Calculated properties

compound  case  theory  electron affinity χ [eV]
MoSe2 (molybdenum(IV) selenide)  free-standing 2D crystal, uniaxial strain of +1% parallel to the shortest primitive vector, no Poisson relaxation  DFT-PBE  4.0